First-principles data

compound  case  functional  remark  adsorbate-induced VL shift vs. the surface before adsorption [eV]
F-terminated amorphous HfO<sub>2</sub> (6.7 F nm⁻²)  intact adsorbed SiMe3(NHSiMe3), adsorption density 0.84 nm⁻²  r²SCAN on r²SCAN+rVV10 geometries  one small patch, and a learned potential made the glass; the surface is metastable, as it has a lower form  -0.88
α-cristobalite SiO2(101) with 4.9 single silanols per nm²  adsorbed product of the step O-ZnMe* + O3 → O-Zn(OOOMe)* (earlier: ZnMe2 binds at O-H and loses Me as CH4), coverage 0.61 per nm²  r²SCAN on r²SCAN+rVV10 geometries  the product may have lower forms  -0.20
OH-terminated m-ZrO<sub>2</sub>(-111) (4.5 bridging OH nm⁻²)  intact adsorbed trisilylamine, adsorption density 0.75 nm⁻²  r²SCAN on r²SCAN+rVV10 geometries  -  0.39
amorphous Ta2O5 with 4.7 OH per nm²  adsorbed product of the step O-H* + TaCl5 → O-TaCl4* + HCl, coverage 0.79 per nm²  r²SCAN on r²SCAN+rVV10 geometries  one small patch, and a learned potential made the glass; the surface is metastable, as it has a lower form; the product may have lower forms  0.95